adsorbed AlH(N(CH3)2)2 on RuAl(110) (Al/Ru termination) by rev-vdW-DF2 -> ΔZPE of adsorption -0.05 eV, net adsorbate charge (Bader partitioning of the electron density) 0.26 e, work-function difference between the surface with and without the adsorbate, one adsorbate per 1.01 nm² -0.99 eV, upper end of the adsorbate's harmonic vibrational spectrum 3059 cm-1